Ge1 Pd2 in #139 by HSEsol → N(E) within ~0.4 eV of EF 0.268 states/eV per atom